DFT results

Mn2Rh3Ge (manganese rhodium germanide) [P-3m1], under 6 GPa by SevenNet-0 (machine-learned potential) -> volume 14 Å³ per atom
CBr4 [I-42m] by HISS+SOC -> mean electron mass 1.30 electron masses
Rb2ZnSnTe4 (rubidium zinc tin telluride) [I-42m], lattice fixed to that of Rb2CdSnTe4 by HSE06 -> calculated smallest direct gap 1.932 eV
Mg4Sc6HfZr [I4/mmm], -2% biaxial strain in the (001) plane by r2SCAN -> volume 23 Å³ per atom